Computed values

[DFT (r2SCAN)] 4H-silicon carbide, titanium–hydrogen defect pair (Ti_Si–H_i), on the quasi-cubic site of Si, net spin 0 μB at charge +1 and 1 μB at charge 0 (remark: one charge is never the lowest (negative U); one vibration describes it poorly; the carrier changes its orbital on the way; such barriers missed their lab check, and real ones can be far lower): nonradiative electron capture barrier in the Marcus approximation, charge state +1 before capture = 0.02 eV, Marcus barrier for hole capture in charge state 0 = 0.71 eV